First-principles data

At the r2SCAN level, an O atom (neighbours Ga at 1.85 Å (which has 4 O), Zn at 1.99 Å (4 O), In at 2.12 Å (6 O), In at 2.33 Å (5 O)) in non-crystalline In–Ga–Zn oxide with [In]:[Ga]:[Zn] = 2:1:1 (no defects, quench #5) (remark: not checked against measurements; a learned potential made the glass) shows an O 1s XPS binding energy shift (initial-state approximation) referenced to the mean of all O sites in the defect-free film of 0.20 eV.
According to r²SCAN+rVV10, the reaction Mo(CO)6 → Mo(CO)5* + CO on amorphous InGaZnO4 surface with an OH density of 6.9 nm⁻² (1.16 nm² supercell) (remark: one patch of a glass that a learned potential made; the slab has a lower form) has a Mo–O separation at the saddle point for the bond that forms of 2.63 Å, a d_TS(Mo–C) of the bond cleaved in the reaction of 2.64 Å, a lower bound on the imaginary frequency of the transition state of 130 1/cm and a ZPE correction to the transition-state energy, relative to the separated reactants of -0.02 eV.
At the PBEsol ΔSCF on r²SCAN+rVV10 geometries level, a Cl atom (in Cl2Si; bonded to Si, and to W of the surface) of reacted Si2Cl6 (split into ClSi (on W), Cl2Si (on W) and 3 × Cl (on W)) on bare W(110) surface (coverage 0.88 × 10¹⁴ cm⁻²) (remark: not checked against measurements; other products may be lower) shows a chemical shift of the chlorine 2p3/2 binding energy relative to chlorine bonded to silicon in Si2Cl6 vapour, corrected by adding the work function of the adsorbate-free surface of -2.84 eV.
At the PBE0-D3(BJ)/SMD//B3LYP-D4 with no outer waters level, the complexation reaction [Ru(H2O)6]³⁺ + C2H7NO = [Ru(C2H7NO)(H2O)4]³⁺ + 2 H2O in water (ligand, in any protonation state: ethanolamine) (remark: the same calculation in ωB97M-V/SMD missed its lab check; the method's mean absolute error on like measurements is 8.8 log units) shows a binding constant expressed as log10 K at 25 °C of 16.8.
According to r2SCAN, interstitially incorporated Ir in amorphous Cu50Zr50 (relaxed from the largest voids, site-averaged) (remark: this method missed its lab check; a learned potential made the glass; some hops end in hardly any well; other atoms move most in some hops; single hops understate the barrier to diffusion) has a smallest single-jump activation barrier of 0.64 eV.
According to transition-state theory on r²SCAN+rVV10 (no better than guessing on published processes), the initial uptake of TaCl5 with no inhibitor on bare ruthenium(0001) versus amorphous SiO2, OH coverage 4.1 nm⁻² (at 10 Pa precursor) (remark: this method missed its lab check on sticking probabilities; first steps on ideal surfaces, not a film's selectivity; one patch of a glass that a learned potential made; the slab has a lower form; this approach missed its lab check on selectivity; uptake on Ru(0001) may be too high) has a log10(R_Ru(0001)/R_SiO2) for uptake at 250 °C of 0.0, a log10(R_Ru(0001)/R_SiO2) for uptake at 400 °C of 0.2 and a log10(R_Ru(0001)/R_SiO2) for uptake at 550 °C of 0.4.
At the PBE0-D3(BJ)//ωB97X-D3(BJ) level, the PClBr + Cl⁻ channel of DEA to gaseous PCl2Br (remark: not checked against measurements) shows a 0 K thermochemical limit for the reaction of -0.31 eV.
At the r2SCAN level, the boundary in a bicrystal of MnP-type NiSi twinned on (212) shows a closest Ni-Ni approach of 2.32 Å, a min. Ni-Si interatomic distance, d_min of 2.17 Å and a closest Si-Si approach of 2.44 Å.
At the HSE06 ΔSCF on r²SCAN+rVV10 geometries level, an N atom (in C8H25HfN4; bonded to 2 C and Hf; one of 2 alike) of reacted Hf(NMe2)4 (turned into C8H25HfN4 (with H from the slab, on Hf and O)) on hydroxylated monoclinic HfO2(001), with 7.6 bridging OH per nm² (coverage 0.95 per nm²) (remark: its lab check passed, but had no case like this; other products may be lower) shows a N 1s core-electron binding energy (CEBE) from the adsorbate-free substrate's vacuum level on a scale anchored to one measured line of 402.84 eV.
At the rev-vdW-DF2 level, an ordered monolayer of the phosphonic acid C6H7O3P (R-PO(OH)2 → RPO3H* + ½ H2, R = phenyl) on clean ruthenium (0001) surface (coverage 3.97 molecules nm⁻², 2 per surface cell) (remark: this kind of calculation missed its lab check; such changes were mostly too negative) shows a work function shift ΔΦ on coating of -2.68 eV.
According to HISS, amorphous indium gallium oxide (1:2 In:Ga) with one O replaced by N (O site originally coordinated by Ga (1.78 Å) and two In (2.05, 2.12 Å), E_F at the CBM, referenced to ½N2 and ½O2) (remark: a learned potential made the glass; not checked against measurements, and a related check on crystals missed; a single hole may be bound too weakly; one site in one model) has an E_f (q = 0) of 4.74 eV.
According to r²SCAN+rVV10 on rescaled rev-vdW-DF2 geometries, Hf substituting for one Mo atom at a depth of 1.1 Å in Si-terminated tetragonal MoSi2(112) (remark: the same calculation in rev-vdW-DF2 missed its lab check on pure metals) has a substitutional formation energy E_form (Hf supplied by solid hafnium, Mo removed to solid molybdenum) of 0.50 eV and a segregation energy ΔE_seg referenced to a like site 5.0 Å beneath the surface (negative values favour this site) of -0.84 eV.
At the r²SCAN+rVV10 + SOC level, a vacancy of Sn beside a vacancy of S in free-standing monolayer 1T-SnS2 (remark: such values missed their lab check) shows a transition level ε(2+/0) measured from the VBM of 0.67 eV, a transition level ε(2+/0) measured down from the CBM of 1.29 eV and a (+2/0) charge transition level relative to the vacuum level of -6.44 eV.
According to HSE06 (partly with r²SCAN force constants) + T-matrix and Boltzmann transport, Si_B in cubic boron arsenide (q = +1, n_def = 1 × 10²⁰ cm⁻³, no scattering by free carriers) (remark: the same calculation in r2SCAN missed its lab check on dopants that give free carriers) has a lattice thermal conductivity (T = 300 K, boundary mean free path Λ_b = 20 nm) of 21.6 W/m·K, a lattice thermal conductivity (T = 300 K, boundary mean free path Λ_b = 100 nm) of 70.4 W/m·K and a lattice thermal conductivity (T = 300 K, boundary mean free path Λ_b = 1000 nm) of 188 W/m·K.
According to rev-vdW-DF2//r²SCAN+rVV10, SiMe3(OMe) adsorbed on amorphous SiO2 with 4.1 OH per nm² (coverage 0.69 per nm², intact) (remark: the same calculation in r2SCAN+rVV10 missed its lab check; one small patch, and a learned potential made the glass; the surface is metastable, as it has a lower form) has an energy of adsorption, negative when adsorption is favorable of -0.98 eV.
At the BEEF-vdW on rescaled rev-vdW-DF2 geometries level, interstitial F in the subsurface of Si-terminated C54-TiSi2(111) (axes a < b < c, the most weakly bound atom of an adsorbed layer of 4.4 F atoms/nm² (3 per cell), with the others left on the surface, most stable site 2.15 to 4.3 Å deep) (remark: the same calculation in rev-vdW-DF2 missed its lab check on pure metals; the clean surface is partly reconstructed; reference state: metastable, as a structure with another adatom moved lies lower) shows a relative energy vs. surface F of 3.12 eV.